DFT results

* hexagonal FeNb₃Te₆ (space group P6₃22): r2SCAN+rVV10 DOS(EF) (with SOC) 0.45 per eV per atom